First-principles data

Within HSE12s, the neutral titanium vacancy in TiRh<sub>2</sub>Al (#139) (supercell of 32 atoms) is found to have a D(E) averaged from about 0.4 eV below to about 0.4 eV above E<sub>F</sub> of 0.313 states/eV per atom.
A neutral N vacancy (site 3 of 3) in In3AlN3As (P3m1) (32-atom cell) was studied in HSEsol, where its D(E) averaged from about 0.4 eV below to about 0.4 eV above E<sub>F</sub> equals 0.110 states/eV per atom.
Ti<sub>2</sub>MoSi<sub>2</sub> (#127) was studied in DFT-HSE06, where its D(E) averaged from about 0.4 eV below to about 0.4 eV above E<sub>F</sub> equals 0.333 states/eV per atom.
Within DFT-HSE06, neutral nickel on the niobium site in NbNi<sub>5</sub> (#216) (supercell of 24 atoms) is found to have a D(E) averaged from about 0.4 eV below to about 0.4 eV above E<sub>F</sub> of 0.416 states/eV per atom, a degree of spin polarisation around E<sub>F</sub> of -11.23 %, a total spin moment per cell of 11.21 μB and a maximum local spin moment of 1.311 μB.
Sr<sub>3</sub>TiFe<sub>2</sub>O<sub>9</sub> (#164) was studied in DFT-HSE06, where its D(E) averaged from about 0.4 eV below to about 0.4 eV above E<sub>F</sub> equals 0.056 states/eV per atom, its degree of spin polarisation around E<sub>F</sub> equals 82.40 % and its maximum local spin moment equals 3.619 μB.
Within DFT-PBEsol, a neutral Mg-on-Li antisite in LiMgPtSb (F-43m) (32-atom cell) is found to have a D(E) averaged from about 0.4 eV below to about 0.4 eV above E<sub>F</sub> of 0.244 states/eV per atom.
The neutral oxygen vacancy (next to 1 Nb and 1 Ta) in ordered SrTa<sub>0.5</sub>Nb<sub>0.5</sub>O<sub>3</sub> (#123) (supercell of 30 atoms) was studied in r2SCAN+rVV10, where its D(E) averaged from about 0.4 eV below to about 0.4 eV above E<sub>F</sub> equals 0.246 states/eV per atom.
Within DFT-PBEsol, the neutral boron self-interstitial in Co<sub>9</sub>B<sub>2</sub>Ge<sub>4</sub> (#121) (supercell of 30 atoms) is found to have a D(E) averaged from about 0.4 eV below to about 0.4 eV above E<sub>F</sub> of 0.876 states/eV per atom, a degree of spin polarisation around E<sub>F</sub> of -10.37 %, a total spin moment per cell of 3.815 μB and a maximum local spin moment of 0.357 μB.
Within rVV10, neutral titanium on the platinum site (site 1 of 2) in TiPt<sub>3</sub>Se<sub>8</sub> (#164) (supercell of 36 atoms) (remark: doubtful: the average over energy may be far from the value at the Fermi level itself, and can even change the other way) is found to have a D(E) averaged from about 0.4 eV below to about 0.4 eV above E<sub>F</sub> of 0.434 states/eV per atom.
Within GFN1-xTB (tight binding), Ge<sub>4</sub>C (#166) is found to have a D(E) averaged from about 0.4 eV below to about 0.4 eV above E<sub>F</sub> of 0.125 states/eV per atom.
SnGe6 (Imm2) was studied in HSE03, where its D(E) averaged from about 0.4 eV below to about 0.4 eV above E<sub>F</sub> equals 0.022 states/eV per atom.
Within TASK, a neutral V vacancy (site 1 of 5) in V11Fe (C2/m) (24-atom cell) is found to have a D(E) averaged from about 0.4 eV below to about 0.4 eV above E<sub>F</sub> of 1.226 states/eV per atom.
Within DFT-r2SCAN, a neutral Mo-on-Fe antisite in FeMoO4 (F-43m) (24-atom cell) is found to have a D(E) averaged from about 0.4 eV below to about 0.4 eV above E<sub>F</sub> of 0.325 states/eV per atom, a degree of spin polarisation around E<sub>F</sub> of -91.41 %, a total spin moment per cell of 12 μB and a maximum local spin moment of 3.444 μB.
The neutral strontium vacancy in Sr<sub>6</sub>Ga<sub>5</sub>N (#167) (supercell of 24 atoms) was studied in DFT-r2SCAN, where its D(E) averaged from about 0.4 eV below to about 0.4 eV above E<sub>F</sub> equals 0.348 states/eV per atom.
Within r2SCAN+D3(BJ)-ATM, TaMoSiC<sub>3</sub> (#8) is found to have a D(E) averaged from about 0.4 eV below to about 0.4 eV above E<sub>F</sub> of 0.449 states/eV per atom.
Within BEEF-vdW, Hf2CSi (P63/mmc) is found to have a D(E) averaged from about 0.4 eV below to about 0.4 eV above E<sub>F</sub> of 0.356 states/eV per atom.